We ran rev-vdW-DF2 on the band of the antisymmetric C-H stretch of CH3 bonded to N (the higher in wavenumber of 2 such; one mode per cell) at the reacting site after the step O-H* + (O)2Hf(NEtMe)2* → (O)3Hf(NEtMe)* + HNEtMe (earlier: Hf(NEtMe)4 binds at O-H and loses NEtMe as HNEtMe, then the grafted group loses NEtMe as HNEtMe to another O-H) on amorphous SiO2 with 4.1 OH per nm² (1.5 nm² cell) (remark: not checked against measurements; one small patch, and a learned potential made the glass; the product may have lower forms) and found that its surface-normal component of the infrared intensity per cell is 3.9 km/mol. When adsorbed NbI$_5$ on Si-terminated NbSi$_2$(10$\bar{1}$2) carrying 9.8 pre-adsorbed H per nm² (1.53 nm² cell) is calculated with optB88-vdW//rev-vdW-DF2 (remark: the same calculation in rev-vdW-DF2 missed its lab check on clean surfaces; the surface itself rearranges; the layer rearranges into a higher form than its reference, and a lower one may exist; an adsorbed state may be short-lived; it may split as it lands), the change in adsorption energy relative to the clean surface (positive = weaker binding) is 1.01 eV. When a surface Zn atom (bonded to 3 F and O, and to Cl of the adsorbate; 1.3 Å below the adsorbate-free surface's top heavy atom) beside reacted AlMe2Cl (split into C2H6Al (on F, O and Zn) and Cl (on Zn)) on ZnO(10$\bar{1}$0) (wurtzite), fluorinated, 11.9 F per square nanometre (coverage 0.75 per nm²) is calculated with r²SCAN ΔSCF on r²SCAN+rVV10 geometries (remark: its lab check passed, but had no case like this; the surface is metastable, as it has a lower form; its calibration, in a metal, may not carry over; other products may be lower), the Zn 2p3/2 core-level binding energy (CLBE, from the surface's pre-adsorption vacuum level, aligned to one measured peak) is 1028.48 eV. When Cl hopping between interstitial positions in NbB$_2$ (P6/mmm, No. 191) (in the fastest direction, along [001], under 1 bar of Cl2, as if the solution stayed dilute and no compound formed) is calculated with r²SCAN+rVV10 + harmonic transition-state theory on rescaled r²SCAN geometries and vibrations (remark: not checked against measurements; the real crystal is probably full of vacancies, unlike this ideal one; the small cell strains the interstitial, raising its energy; the small cell strains the saddle, raising its energy), the log10 permeability in atoms/(m·s) at 100 °C is -144.1, the log10 permeability in atoms/(m·s) at 400 °C is -72.1 and the log10 permeability in atoms/(m·s) at 800 °C is -38.6. We ran HSE06 on Pt on Si's site next to Te on Si's site in diamond cubic Si (Fd-3m) (charge +1, spin 1/2, about Cs symmetry, nucleus: Si with 4 Si at 2.35 to 2.37 Å, 3.88 Å from the atom with the most spin, mean of 2 alike) (remark: the isotropic part lacks core polarization) and found that its weakest principal silicon-29 hyperfine coupling is -28.2 MHz, its intermediate-magnitude principal value of the ²⁹Si hyperfine tensor is -29.5 MHz and its largest-magnitude principal value of the ²⁹Si hyperfine tensor is -43.9 MHz. We ran harmonic transition-state theory on optB88-vdW//rev-vdW-DF2 on the reaction hfac* → CF3CCHC(CF3)O* + O* on Al/Cu-terminated θ-CuAl2(101) (hfac: hexafluoroacetylacetonate) (remark: the same calculation in rev-vdW-DF2 missed its lab check on barriers; further bonds break past the saddle) and found that its log10 of the backward rate constant in site⁻¹ s⁻¹ at 300 °C and unit coverages is -4.3. When SiH$_3$SiH$_2$ adsorbate on RuSi(110) in the CsCl structure, terminated by both Ru and Si, carrying 7.2 preadsorbed Cl per nm² (0.97 nm² cell) is calculated with rev-vdW-DF2 (remark: the surface itself rearranges; an adsorbate has partly split), the net Bader charge of the adsorbate is 0.68 e, the adsorbate-induced work function change is -0.21 eV and the highest harmonic vibrational frequency of the adsorbate is 2179 1/cm. When gaseous Al(OSiH3) (name: (siloxo)aluminium) is calculated with binary-encounter-Bethe (BEB) theory on G0W0 levels//ωB97X-D3(BJ) (remark: not checked against measurements), the total electron-impact ionization cross section at 70 eV is 9.18 Å², the total electron-impact ionization cross section at 100 eV is 8.65 Å², the total electron-impact ionization cross section at 200 eV is 6.58 Å², the total electron-impact ionization cross section at 500 eV is 3.74 Å² and the total electron-impact ionization cross section at 1000 eV is 2.24 Å². We ran HSE06 on substitutional Be on the Si site adjacent to substitutional P on the Si site in 4H-SiC (4H polytype, charge 0, spin 1/2, on the hexagonal site of Si and the quasi-cubic site of Si, about C1 symmetry, nucleus: C with 4 Si at 1.89 to 1.90 Å, 2.96 Å from the atom with the most spin) and found that its smallest-magnitude principal component of the carbon-13 HFC tensor is 5.29 MHz, its principal ¹³C hyperfine coupling constant of intermediate magnitude is 5.50 MHz, its largest-magnitude principal value of the ¹³C hyperfine tensor is 26.0 MHz and its core spin-polarisation contribution to the ¹³C Fermi contact term is -7.54 MHz. We ran r²SCAN+rVV10 on Al/Pt(111) (single adatom, B step, triangular microfacet) (remark: the slab's magnetism may be an artefact) and found that its adatom energy at the step bottom relative to the terrace is -0.837 eV. We ran harmonic transition-state theory on r²SCAN+rVV10//rev-vdW-DF2 on the fragmentation of adsorbed SiCl$_4$ into adsorbed SiCl$_3$ and one chlorine adatom on the Si-terminated (112) face of tetragonal WSi$_2$ with silicon predeposited at an areal density of 14.5 atoms/nm² (1.24 nm² cell) (remark: the same calculation in rev-vdW-DF2 missed its lab check on clean surfaces' barriers; the surface itself rearranges; the search may have missed a lower arrangement of the layer; the saddle is mainly another motion than the bond's breaking) and found that its log10 of the backward rate constant in site⁻¹ s⁻¹ at 300 °C and unit coverages is -6.9. We ran ωB97M-V/SMD//B3LYP-D4 on the transition state in the aqueous cleavage of the Ge-H bond of Ge(SiH3)3-H (a cluster model of SiGe) by water (helped by H3PO4) (3 further explicit waters, etchant at 1 mol/L, direct path with no adduct; at this point: Ge-O forms, Ge-H breaks and H transfer) and found that its bond order (Wiberg) of the Ge–H linkage to the departing fragment is 0.32, its central Ge atomic charge (IAO) is 0.13 e, its partial charge on the leaving hydrogen from intrinsic atomic orbital analysis is -0.14 e and its WBI of the forming Ge–O bond is 0.25. We ran r2SCAN on N on O's site next to W on In's site in bixbyite In2O3 (Ia-3) (charge +2, C1 symmetry, local vibrational mode: the 6th highest of 6, mostly of atoms other than the defect's N, in a phonon gap) (remark: may lie within the host's longitudinal optical band) and found that its fraction of the mode's kinetic energy on a nearby O atom is 0.04 and its fraction of the mode's kinetic energy on one In atom 2.33 Å from the defect N atom is 0.04. When an In atom (neighbours O at 2.09, 2.13, 2.20, 2.21, 2.28 and 2.47 Å; nearest metal Zn at 3.05 Å) in indium zinc oxide (amorphous, 1 In per 3 Zn) (defect-free, quenched sample 7) is calculated with r2SCAN (remark: not checked against measurements; a learned potential made the glass), the initial-state In 1s core-level binding energy shift relative to the In average in the defect-free film is 0.10 eV. When gaseous MnCp(CO)(PH3)⁻ (doublet, anion of: carbonyl(cyclopentadienyl)(phosphine)manganese) is calculated with PBE0-D3(BJ)//ωB97X-D3(BJ) (remark: the quartet is spin-contaminated, so the true gap may differ much), the electronic energy of the quartet relative to the doublet is 0.22 eV. When substitutional Be on the Hf site in HfB$_2$ (P6/mmm, No. 191) (rich limits set by the pure elements or spontaneous vacancies, ignoring other compounds) is calculated with PBEsol on r²SCAN geometries (remark: not checked against measurements; may not be converged with the cell's size), the solution energy of Be under Hf-rich conditions, relative to bulk Be is 4.43 eV and the solution energy of Be under B-rich conditions, relative to bulk Be is 1.20 eV. When gaseous S(OEt)2⁺ (doublet, cation of: diethoxosulfur) is calculated with ωB97X-D3(BJ), the Hirshfeld charge of the sulfur atom is 0.52 e, the Hirshfeld charge on each ethoxo ligand is 0.24 e, the Hirshfeld spin density on S is 0.61, the lowest Hirshfeld spin population on one ethoxo ligand is 0.17 and the highest Hirshfeld spin population on one ethoxo ligand is 0.21. When one H2O molecule in vitreous MgAl$_2$O$_4$ (at one cell's bottleneck, centred 1.65 Å from the nearest atom of the undisturbed glass, closest contact H to O 1.27 Å) is calculated with rev-vdW-DF2 on r²SCAN+rVV10 geometries (remark: not checked against measurements; a learned potential made the glass; bonds of the glass change; for the intact gas, which may also react with the glass; the gas reacts beyond the saddle), the bottleneck energy of the easiest permeation path through the glass, relative to the permeant in vacuum is 2.31 eV and the diffusion barrier (highest point on the lowest-barrier path through the glass, relative to the lowest-energy site) is 2.60 eV. We ran PBEsol on r²SCAN+rVV10 geometries on a periodic (001) heterostructure of alternating SrTiO$_3$ and LaScO$_3$ perovskite layers (1 and 1 cation planes in turn, stress-free, space group Pc, pseudocubic axes a ≤ b) (remark: this method missed its lab check) and found that its high-frequency dielectric constant along a is 5.37, its ε$_∞$ along b is 5.37 and its high-frequency relative permittivity parallel to the c axis is 5.38. We ran HSE06 on Zn on Al's site near the interface of amorphous Al2O3 on amorphous In3GaZn2O8 (4.8 Å into the amorphous Al2O3 from interface 2, at a site bonded to 5 O, Fermi level at the VBM of amorphous In3GaZn2O8, against hcp Zn and fcc Al) (remark: one site in one model; a hybrid's energy for a metal is a doubtful reference; not checked against measurements) and found that its E^f (q = -1) is 6.75 eV. We ran PBEsol ΔSCF on r²SCAN+rVV10 geometries on a surface P atom (bonded to 3 In, and to In of the adsorbate; 0.1 Å below the adsorbate-free surface's top heavy atom) beside reacted InMe3 (split into C2H6In (on In and P) and CH3 (on P)) on InP(110) (clean surface) (coverage 0.68 per nm²) (remark: its lab check passed, but had no case like this; other products may be lower) and found that its P 2p3/2 core-level binding energy (CLBE, from the surface's pre-adsorption vacuum level, aligned to one measured peak) is 133.60 eV and its P 2p3/2 chemical shift referenced to the substrate's own P 2p3/2 line is 0.09 eV. We ran r²SCAN+rVV10 with HSE06 band edges on substitutional Pb on the Hf site in 1T-HfS$_2$ (P$\bar{3}$m1, No. 164) (remark: spin-orbit coupling matters here, and is left out; a lower state may be missing; a charge may not be stable) and found that its charge-state transition level (0/−1) referenced to the VBM is 0.80 eV and its charge-state transition level (0/−1) under the CBM is 1.06 eV. When the product complex of the gas-phase ligand exchange TiHCpCl2 + AlH3 → TiH2CpCl + AlH2Cl (singlet) is calculated with ωB97X-D3(BJ), the r(Ti–Cl) of the scissile bond is 4.11 angstrom, the MBO of the Ti–Cl bond that breaks in the reaction is 0.00, the r(Al–H) of the scissile bond is 1.72 angstrom, the MBO of the Al–H bond that breaks in the reaction is 0.48, the Ti–H separation for the bond created by the reaction is 1.81 angstrom and the Mayer bond order of the Ti–H bond formed in the reaction is 0.45. When a Ga atom (bonded to 5 O; to 4 O without the defect; 2.34 Å from the defect) at interstitial H (charge -1; as a hydroxyl; nearest metals Ga at 2.3 Å, Ga at 2.4 Å, In at 2.5 Å, Ga at 2.6 Å and In at 2.9 Å) in a-In–Ga–Zn–O with cation ratio In:Ga:Zn = 1:2:1 is calculated with r2SCAN (remark: such values missed their lab check; a learned potential made the glass; metals trap two of the electrons, and in HSE06 such forms are almost never as stable as charge +1; includes a lasting rearrangement of the glass), the NQCC C_Q for Ga-71 is -23.9 MHz and the electric field gradient asymmetry parameter is 0.25.